Computed values

According to TASK on r²SCAN geometries, GaAs (F-43m) with Bi on 1.56% of the As sites (3.4×10²⁰ cm⁻³) (periodic array of neutral dopants, at the undoped r2SCAN lattice, no spin-orbit coupling) (remark: not checked against measurements) has a number of free carriers per dopant in the host's bands of 0.00.